- titanium monosilicide (space group Pnma), interstitial He diffusion: RPBE on rescaled r2SCAN geometries (remark: not checked against measurements) activation energy for migration along [010] neglecting zero-point energy 0.31 eV, ZPE-corrected migration barrier in the [010] direction (ZPE from r2SCAN) 0.32 eV